CH2CCHC adsorbed on Ni/Si-terminated NiSi(111) by rev-vdW-DF2 => shortest adsorbate-to-substrate C–Si bond distance 1.85 Å, shortest adsorbate-to-substrate C–Ni bond distance 2.09 Å, longest intra-adsorbate C-C bond length 1.53 Å, longest C–H bond in the adsorbed species 1.10 Å